Calculated properties

An O atom (neighbours Ga at 1.80 Å (which has 4 O), Zn at 1.92 Å (4 O), Zn at 1.92 Å (4 O)) in underdense amorphous InGaZnO$_{4}$ of density 5.24 g/cm³ (defect-free, quenched sample 8, 1 eV broadening, energy scale calibrated to ZnO's measured peak) was studied in r²SCAN with half a core hole (remark: such values missed their lab check; a learned potential made the glass), where its O K-edge absorption threshold (taken at a cross-section of 0.25 Mb) equals 532.28 eV, its centroid energy of the O K-edge absorption spectrum between 528 and 548 eV equals 539.27 eV, its O K-edge XAS peak position (1st of 3 peaks) equals 536.2 eV, its O K-edge absorption peak energy (2nd of 3 peaks) equals 539.5 eV and its oxygen K-edge NEXAFS peak position (3rd peak out of 3) equals 542.2 eV.